tetragonal (P42/nmc) HfO2 with Sr on 9.38% of the cation sites and compensating vacancies on 4.69% of the O sites, stress-free, one quasi-random Hf29Sr3O61 cell / r²SCAN+rVV10 (remark: the tetragonal cell is distorted, and is tetragonal only on average) / density (ρ): 9.886 g/cm^3 / effective polar optical phonon frequency: 257 1/cm
Cl/Si(100)-(2×1) (1 Cl per dimer atom, then Cl → F at 1.7 nm⁻²), recoil ejection of F from the surface, F atom 0.44 Å below the topmost atom, with 1 F-Si bond to the surface, recoil along the outward surface normal, 1.18 nm² cell, 0 K / r²SCAN molecular dynamics (remark: this method missed its lab check on differences between elements' cohesive energies; from the kinematics of one elastic head-on hit from behind, so not a sputtering threshold) / minimum He projectile energy E_min for the threshold recoil: 11.7 eV / minimum Ne projectile energy E_min for the threshold recoil: 6.74 eV / minimum Ar projectile energy E_min for the threshold recoil: 7.71 eV / minimum Kr projectile energy E_min for the threshold recoil: 11.2 eV / minimum Xe projectile energy E_min for the threshold recoil: 15.3 eV / threshold incident electron energy E_th for knock-on ejection: 55.3 keV
Ge(100)-(2×1), with one H on each dimer atom, reaction Ge-H* + SiMe3(NMe2) → Ge-SiMe3* + HNMe2 (ligand exchange on a hydrogen-ended surface), 1.28 nm² cell / ωB97M-V//r²SCAN+rVV10 (remark: not checked against measurements) / E_a from the adsorbed state: 0.93 eV / E_TS relative to separated reactants: 0.42 eV / backward barrier from the adsorbed products: 0.86 eV / energetic span δE, max(E_j − E_i) with state j after state i, desorption included: 0.93 eV
SiH3Cl* dissociation to SiH2Cl* + H* over Si-precovered, Si-terminated tetragonal MoSi2(112) (16.9 adatoms/nm²), periodic surface cell of 1.24 square nanometres / r²SCAN+rVV10//rev-vdW-DF2 (remark: not checked against measurements; the surface itself rearranges; the layer rearranges into a lower form than its reference; the layer has a lower arrangement that the search missed) / ΔE_rxn (species adsorbed separately): -1.45 eV
dissociation step *RuH(PF2)(PF3) → *RuH(PF3) + *PF2 on the (0001) facet of Ru / harmonic transition-state theory on RPBE//rev-vdW-DF2 (remark: a bond is so stretched that an adsorbate may be little more than its pieces; a ligand is bound by another atom than usual; the barrier may be too low, as DFT didn't follow the whole path; an earlier saddle may be higher) / log10(k_rev/s⁻¹) at 300 °C, per site at unit coverages: 7.3
an isolated pair of neutral Nb and Ta atoms, lowest electronic state found, relative to the separate atoms / scalar-relativistic ωB97M-V (remark: not checked against measurements) / interaction potential at an internuclear distance of 0.8 Å: 595.6 eV / interaction potential at an internuclear distance of 0.9 Å: 354.2 eV / interaction potential at an internuclear distance of 1 Å: 211.9 eV
amorphous Ga-Zn oxide (Ga:Zn = 2:1), O atom (neighbours Ga at 1.83 Å (which has 4 O), Ga at 1.83 Å (3 O), Zn at 2.06 Å (5 O); 3.17 Å from the defect) at an O vacancy (charge +1; the missing O was bonded to 3 Ga; nearest metals Ga at 1.9 Å, Ga at 2.1 Å, Ga at 2.4 Å, Ga at 2.8 Å and Zn at 3.1 Å) / DFT-r2SCAN (remark: not checked against measurements; a learned potential made the glass; this form is never the stable one in HSE06) / ¹⁷O isotropic hfcc: -40.7 MHz / smallest-magnitude principal value of the ¹⁷O hyperfine tensor: -30.7 MHz / ¹⁷O hyperfine principal value (intermediate in magnitude): -31.0 MHz / ¹⁷O hyperfine principal value (largest in magnitude): -60.4 MHz
an isolated pair of neutral Ga and Lu atoms, lowest electronic state found, head-on collision, by centre-of-mass energy / scalar-relativistic MP2 (remark: not checked against measurements) / distance of closest approach at 1 eV: 2.062 angstrom / distance of closest approach at 30 eV: 1.386 angstrom / distance of closest approach at 100 eV: 1.108 angstrom